First-principles data

1. AgCSO3F3 (space group R-3): r2SCAN+rVV10 net magnetic moment μ 0.0 μB/atom
2. NbAu3 (space group Pmmn): r2SCAN net magnetic moment μ 0.0 μB/atom
3. Hf5Ga3 (space group P63/mcm): r2SCAN net magnetic moment μ 0.1 μB/atom
4. lithiowodginite (LiTa3O8): r2SCAN+rVV10 net magnetic moment μ 0.0 μB/atom
5. Ti3MnB4 (space group Pmmm): r2SCAN (remark: the magnetic order is undecided) net magnetic moment μ 0.0 μB/atom
6. ScHf4N5 (space group R-3m): r2SCAN net magnetic moment μ 0.0 μB/atom
7. Ba2Ca2Al15 (space group R-3m): PBEsol net magnetic moment μ 0.0 μB/atom
8. Sr2LaO3 (space group Immm): r2SCAN net magnetic moment μ 0.0 μB/atom
9. MgO: HSE06+D3 net magnetic moment μ 0.0 μB/atom
10. NaAlSe2 (space group I-42d): r2SCAN+rVV10 net magnetic moment μ 0.0 μB/atom
11. PbTe2 (space group I4/mcm): r2SCAN net magnetic moment μ 0.0 μB/atom
12. TaNbS4 (space group Pm): r2SCAN+D4 net magnetic moment μ 0.0 μB/atom
13. CaLaCu4 (space group Immm): r2SCAN net magnetic moment μ 0.0 μB/atom
14. Sr3Ga2O6 (space group R-3): PBE0 net magnetic moment μ 0.0 μB/atom
15. Tl2PbBi (space group P4mm): r2SCAN net magnetic moment μ 0.0 μB/atom
16. MnPt11Ge24 (space group P2/m): r2SCAN (remark: the magnetic order is undecided) net magnetic moment μ 0.0 μB/atom
17. SrTcP (space group P4/nmm): r2SCAN+rVV10 (remark: the magnetic order is undecided) net magnetic moment μ 0.2 μB/atom
18. Y2Au2In (space group P4/mbm): r2SCAN net magnetic moment μ 0.0 μB/atom
19. CuCdF4 (space group I4/mcm): r2SCAN+rVV10 (remark: the magnetic order is undecided) net magnetic moment μ 0.2 μB/atom
20. Cd31ReO16Te16 (space group C2): r2SCAN net magnetic moment μ 0.0 μB/atom
21. NdPt3 (space group Pm-3m): LDA (remark: 4f moments left out) net magnetic moment μ 0.0 μB/atom
22. Ru2TaIn (space group P4/mmm): r2SCAN net magnetic moment μ 0.0 μB/atom
23. Tl2O3 (space group P21/m): r2SCAN net magnetic moment μ 0.0 μB/atom
24. CaAl2O4 (space group Cmcm): r2SCAN net magnetic moment μ 0.0 μB/atom
25. V2O5 (space group C2/m): r2SCAN+rVV10 net magnetic moment μ 0.0 μB/atom
26. ErZr2Fe9 (space group R-3m): r2SCAN (remark: 4f moments left out) net magnetic moment μ 1.5 μB/atom
27. α-MgSO4: r2SCAN net magnetic moment μ 0.0 μB/atom
28. Cd4ZnSe5 (space group R3m): HSE06 net magnetic moment μ 0.0 μB/atom
29. HfMoNi6 (space group Pmm2): r2SCAN net magnetic moment μ 0.0 μB/atom
30. Ti2SiB (space group P63/mmc): r2SCAN net magnetic moment μ 0.0 μB/atom
31. Ca16TiGe15N32 (space group I-4): r2SCANh net magnetic moment μ 0.0 μB/atom
32. KIr2O6 (space group P-31m): r2SCAN (remark: the magnetic order is undecided) net magnetic moment μ 0.0 μB/atom